Computed values

PET-OMat-S (machine-learned potential) run on B2AsN (P-4m2), P = 4 GPa (remark: without LO-TO splitting) finished: highest phonon wavenumber at q = 0 (without LO–TO splitting) = 819 cm⁻¹
HISS run on Ba2O2Te (C2/m) finished: theoretical electronic band gap = 2.3 eV
DFT-PBEsol run on LaLu3N2Se2F2 (Cm), (010) plane strained biaxially by +1%, remaining dimensions unchanged (remark: without LO-TO splitting) finished: highest phonon wavenumber at q = 0 (without LO–TO splitting) = 585 cm⁻¹
DFT-r2SCAN run on InGa3P2Sb2 (Pm) (remark: without LO-TO splitting) finished: highest phonon wavenumber at q = 0 (without LO–TO splitting) = 333 cm⁻¹